Computed values

| Crystal | Case | Theory | Remark | Binding energy E_b of the silicon 2p3/2 level with respect to the vacuum level of the surface without adsorbates (calibrated to one measured line) [eV] | Si 2p3/2 relative binding energy (substrate line set to zero) [eV] | Si 2p3/2 initial-state shift vs. the substrate line [eV] | Final-state component of the Si 2p3/2 CLS (referenced to the substrate line) [eV] |
|---|---|---|---|---|---|---|---|
| bare Si(111) reconstructed 2×2 with adatoms and rest atoms | surface Si atom (bonded to 3 Si, and to C of the adsorbate; 0.2 Å above the adsorbate-free surface's top heavy atom) beside intact adsorbed aniline, coverage 0.65 per nm² | r2SCAN ΔSCF on r2SCAN+rVV10 geometries | the real surface's full reconstruction is left out | 104.45 | 0.38 | 0.49 | -0.11 |